| Crystal | Case | Method | Remark | ¹⁷O quadrupole coupling C_Q (eQV_zz/h) [MHz] | Asymmetry parameter η of the electric field gradient tensor |
|---|---|---|---|---|---|
| amorphous InGaZnO4 (cooled at 3 K/ps) | O atom (bonded to 1 In and 2 Ga at 1.84 to 2.15 Å), defect-free, quenched sample 5 | r2SCAN | such values missed their lab check; a learned potential made the glass | 1.98 | 0.87 |